Crystal & Symmetry & Method & Heat of formation [eV per atom] \\
\hline
ZrWCu6 & Pmm2 & GGA-PBE & 0.11 \\